Calculated properties

Calculations on a neutral indium monovacancy (12-fold site) in ScAuIn5 (space group P4/mmm, no. 123) (28-atom host supercell) with r2SCAN+SOC yield a density of states within about 0.4 eV of the Fermi level of 0.395 states/eV per atom.